Computed values

crystal; symmetry; case; method; remark; surface energy [J/m2]
(100)-oriented Cs2PdI2Cl4 surface; I4/mmm; 8.0 Å thick layer; PET-OMat-S (machine-learned potential); -; 0.07
(010)-oriented MgPb2SSe2 surface; Imm2; 8.8 Å thick layer; HISS; doubtful: it includes the strain energy of another functional's geometry; 0.26
(11-20)-oriented Ca2MgO3 surface; P-3m1; 9.7 Å thick layer; HSE06; -; 1.50
(110)-oriented TiRhCoZn surface; F-43m; 6.2 Å thick layer; PET-OMat-S (machine-learned potential); -; 1.95
(101)-oriented Ga2SnBi2 surface; I4/mmm; 11.2 Å thick layer; HISS; doubtful: it includes the strain energy of another functional's geometry; 0.33
(110)-oriented Fe5Pt3Pd2 surface; P4/mmm; 7.6 Å thick layer; EAM (force field); -; 2.28
(100)-oriented YVO3 surface; Pnma; 5.6 Å thick layer; PET-OMat-S (machine-learned potential); -; 1.31
(11-20)-oriented Sn5STe4 surface; R-3m; 8.8 Å thick layer; HSE06; doubtful: it includes the strain energy of another functional's geometry; 0.15
MgPb4S2Se3; R3m; (11-20) surface, 8.3 Å film; PBEsol; doubtful: the cells may differ in a second way, such as a distortion that only some of them made, so their differences needn't come from the stated change; 0.35
FeCo2; C2/m; (001) surface, 4.0 Å film; r2SCAN; doubtful: it includes the strain energy of another functional's geometry; 2.45
(11-20)-oriented GaAl2BP4 surface; P3m1; 3.7 Å thick layer; PBEsol; -; 0.56
(100)-oriented Y4InSe3 surface; I4/mmm; 5.8 Å thick layer; HSE06; doubtful: it includes the strain energy of another functional's geometry; 0.61
Rh6Al2B; Fm-3m; (111) surface, 9.0 Å film; r²SCAN+SOC; -; 1.98
(001)-oriented Y2Ge3 surface; Immm; 8.3 Å thick layer; PET-OMat-S (machine-learned potential); -; 1.41
(110)-oriented YAgSnTe3 surface; P2_1/m; 7.6 Å thick layer; r²SCAN+SOC; doubtful: it includes the strain energy of another functional's geometry; 0.30
(101)-oriented tantalum diarsenide surface; I4/mmm; 9.5 Å thick layer; LDA; doubtful: it includes the strain energy of another functional's geometry; 1.01